{"compound": "BeHgCdTe3", "space_group": "#44", "method": "GAM", "remark": "without LO-TO splitting", "highest phonon wavenumber at q = 0 (without LO–TO splitting) [1/cm]": 399}
{"compound": "Cd2PbS2Te", "space_group": "#156", "system": "cell parameters taken from Cd2HgS2Te", "method": "r²SCAN", "remark": "without LO-TO splitting", "highest phonon wavenumber at q = 0 (without LO–TO splitting) [1/cm]": 316}
{"compound": "ZnTa2Se6", "space_group": "P42/mnm", "method": "GGA-PBEsol", "remark": "without LO-TO splitting", "highest phonon wavenumber at q = 0 (without LO–TO splitting) [1/cm]": 258}
{"compound": "ordered HgSe0.8Te0.2", "space_group": "#160", "system": "uniaxially strained by -2.4% along [0001]", "method": "Stillinger-Weber (force field)", "remark": "without LO-TO splitting", "highest phonon wavenumber at q = 0 (without LO–TO splitting) [1/cm]": 215}
{"compound": "H2HgNCl", "space_group": "#51", "system": "uniaxially strained by +1% along [010]", "method": "MACE-MPA-0+D3(BJ) (machine-learned potential)", "remark": "without LO-TO splitting", "highest phonon wavenumber at q = 0 (without LO–TO splitting) [1/cm]": 3227}
{"compound": "Si2Ge3C", "space_group": "#44", "system": "+1.5% shear, axes [010] and [100]", "method": "GGA-PBEsol", "remark": "without LO-TO splitting", "highest phonon wavenumber at q = 0 (without LO–TO splitting) [1/cm]": 644}
{"compound": "Mg3Nb2O8", "space_group": "C2/m", "system": "-1.5% uniaxial strain along [001]", "method": "MACE-MPA-0 (machine-learned potential)", "remark": "without LO-TO splitting", "highest phonon wavenumber at q = 0 (without LO–TO splitting) [1/cm]": 798}
{"compound": "Pb5S2Se2Te", "space_group": "#160", "system": "uniaxially strained by +1% along [0001]", "method": "r²SCAN", "remark": "without LO-TO splitting", "highest phonon wavenumber at q = 0 (without LO–TO splitting) [1/cm]": 221}